DFT results

Q: What does DFT-PBEsol give for orthorhombic Ba2O9Sn3Sr in Cmmm (remark: doubtful)?
A: The harmonic average of the effective mass of holes over crystal directions is 0.954 m_e.

Q: What does DFT-PBEsol give for orthorhombic Ge3LiP3 in Pmc21?
A: The harmonic average of the effective mass of holes over crystal directions is 0.356 m_e.

Q: What does TPSS give for YGaAl2N4 in P-42m (+5.4% shear strain between [110] and [001])?
A: The harmonic average of the effective mass of holes over crystal directions is 1.732 m_e.

Task: estimate the DFT-PBEsol result for PbBr2 in P42/mnm.
Answer: harmonic average of the effective mass of holes over crystal directions 0.989 m_e

Task: estimate the DFT (LDA) result for tetragonal AgO2Sc in I41/amd (remark: doubtful: the gap is so narrow that the bands may be inverted).
Answer: harmonic average of the effective mass of holes over crystal directions 1.232 m_e

Task: estimate the DFT-PBE result for trigonal Ge2HfO8Si in P3 (remark: doubtful).
Answer: harmonic average of the effective mass of holes over crystal directions 2.734 m_e

Task: estimate the TPSS result for TlMnF3 in Pm-3m (+0.75% uniaxial strain along [001]) (remark: doubtful).
Answer: harmonic average of the effective mass of holes over crystal directions 3.131 m_e

Q: What does revPBE+D3(BJ) give for trigonal Al3As2P in P3m1?
A: The harmonic average of the effective mass of holes over crystal directions is 0.291 m_e, the shear modulus (VRH average) is 45.09 GPa, the Young's modulus (Voigt–Reuss–Hill average) is 114.2 GPa, the c11 is 151.3 GPa and the c12 is 51.81 GPa.

Task: estimate the DFT-PBEsol result for BaSrZnO3 in Imm2 (remark: doubtful).
Answer: harmonic average of the effective mass of holes over crystal directions 1.575 m_e

Q: What does DFT (LDA) give for trigonal Ge2S5Sc2 in P-3m1?
A: The harmonic average of the effective mass of holes over crystal directions is 0.465 m_e.

Q: What does revTPSS give for trigonal Al3AsSb2 in P3m1 (-3% (10-10) biaxial strain)?
A: The harmonic average of the effective mass of holes over crystal directions is 0.217 m_e, the E_strained − E_unstrained is 18.40 meV/atom and the average in-plane stress (σxx + σyy)/2 (tensile > 0) is -3.652 GPa.

Task: estimate the DFT (r2SCAN) result for cubic MgO6Pb2Te in Fm-3m (+0.75% (001) biaxial strain) (remark: doubtful).
Answer: harmonic average of the effective mass of holes over crystal directions 0.684 m_e

Task: estimate the DFT-PBEsol result for trigonal Cd2MgS4Sn in P3m1 (remark: doubtful).
Answer: harmonic average of the effective mass of holes over crystal directions 2.510 m_e

Q: What does r2SCAN+D3(BJ) give for monoclinic BiSbSe3 in Cm?
A: The harmonic average of the effective mass of holes over crystal directions is 0.381 m_e.

Task: estimate the DFT-PBEsol result for monoclinic O8Si3Ti in C2/m (using the GeSi3O8 cell parameters).
Answer: harmonic average of the effective mass of holes over crystal directions 1.439 m_e

Q: What does DFT (LDA) give for trigonal Ge2Sc2Se5 in P-3m1?
A: The harmonic average of the effective mass of holes over crystal directions is 0.663 m_e.

Task: estimate the DFT-PBEsol result for Al3P2As in P3m1 (on the lattice of Ga3P2As).
Answer: harmonic average of the effective mass of holes over crystal directions 0.311 m_e, shear modulus (VRH average) 43.57 GPa, Young's modulus (Voigt–Reuss–Hill average) 112.1 GPa, c11 154.7 GPa and c12 58.72 GPa

Q: What does DFT-PBE give for K2Na2PBr in P4mm (remark: doubtful: the gap is so narrow that the bands may be inverted)?
A: The harmonic average of the effective mass of holes over crystal directions is 0.301 m_e.

Q: What does DFT-PBE give for monoclinic Al5InP6 in Cm (uniaxial [010] strain of -2%)?
A: The harmonic average of the effective mass of holes over crystal directions is 0.406 m_e.

Task: estimate the DFT (LDA) result for WMo3Te8 in Imm2 (+1.5% uniaxial strain along [001]).
Answer: harmonic average of the effective mass of holes over crystal directions 1.278 m_e

Q: What does DFT-PBE give for monoclinic NbO5Ta in Pm (remark: doubtful)?
A: The harmonic average of the effective mass of holes over crystal directions is 2.244 m_e.

Task: estimate the DFT-PBEsol result for monoclinic CdHgMg3SSe4 in Pm (biaxially strained by +2.4% in the (001) plane, cell otherwise fixed).
Answer: harmonic average of the effective mass of holes over crystal directions 0.238 m_e, E_strained − E_unstrained 10.31 meV/atom and average in-plane stress (σxx + σyy)/2 (tensile > 0) 2.570 GPa

Q: What does DFT-PBE give for tetragonal CaMgO6Ti2 in I-42m?
A: The harmonic average of the effective mass of holes over crystal directions is 0.900 m_e.

Q: What does DFT-PBE give for rhombohedral F4NaSc in R-3m (remark: doubtful)?
A: The harmonic average of the effective mass of holes over crystal directions is 2.694 m_e.

Q: What does DFT-PBEsol give for orthorhombic Al2InN5Sc2 in Immm (uniaxial [100] strain of +3%)?
A: The harmonic average of the effective mass of holes over crystal directions is 0.579 m_e, the E_strained − E_unstrained is 10.97 meV/atom and the axial stress under uniaxial loading (tensile positive) is 11.09 GPa.

Q: What does DFT-PBEsol give for AlN (uniaxial [0001] strain of +0.5%)?
A: The harmonic average of the effective mass of holes over crystal directions is 0.654 m_e, the E_strained − E_unstrained is 0.239 meV/atom and the axial stress under uniaxial loading (tensile positive) is 1.575 GPa.

Q: What does vdW-DF-C09 give for rhombohedral MnS3Sb in R-3 (-2.4% (0001) biaxial strain)?
A: The harmonic average of the effective mass of holes over crystal directions is 1.675 m_e and the maximum atom-resolved spin moment is 2.496 μB.

Task: estimate the DFT-PBE result for orthorhombic AlCu2InO4 in Imm2 (-0.5% (100) biaxial strain) (remark: doubtful).
Answer: harmonic average of the effective mass of holes over crystal directions 3.208 m_e

Task: estimate the PBE+D4 result for Al2SeS in R3m (+2.4% biaxial strain in the (0001) plane).
Answer: harmonic average of the effective mass of holes over crystal directions 0.443 m_e, E_strained − E_unstrained 9.853 meV/atom and average in-plane stress (σxx + σyy)/2 (tensile > 0) 2.783 GPa

Q: What does DFT-PBEsol give for tetragonal HfO6Sr2Ti in P4/mmm (under 6 GPa) (remark: doubtful)?
A: The harmonic average of the effective mass of holes over crystal directions is 1.197 m_e.

Q: What does GFN1-xTB (tight binding) give for WMoS3Se in Cm (+1.5% biaxial strain in the (100) plane)?
A: The harmonic average of the effective mass of holes over crystal directions is 0.898 m_e, the E_strained − E_unstrained is 4.920 meV/atom and the average in-plane stress (σxx + σyy)/2 (tensile > 0) is 2.915 GPa.

Q: What does DFT-PBEsol give for 21R-CSi (+0.8% (10-10) biaxial strain)?
A: The harmonic average of the effective mass of holes over crystal directions is 0.658 m_e, the E_strained − E_unstrained is 2.194 meV/atom and the average in-plane stress (σxx + σyy)/2 (tensile > 0) is 4.263 GPa.
Experiment gives unstrained CSi (4H, P63mc) a hole mass of 1 m_e (300 K).